Calculated properties

DFT-r2SCAN gives Sc2Pd7Au3 [Fmmm, no. 69] an interband ε2 (3 eV) of 16 and an interband ε2 (5 eV) of 6.4.